DFT results

Compound, Space group, Method, Plasma frequency [eV], Rms Fermi velocity [×10⁵ m/s], Resistivity times mean free path [×10⁻¹⁶ Ω m²], Lowest plasma frequency [eV], Highest plasma frequency [eV], Resistivity times mean free path along best axis [×10⁻¹⁶ Ω m²]
Nb₅Zn, Cmmm, DFT (r2SCAN), 4.98, 4.11, 8.87, 4.16, 6.05, 6.27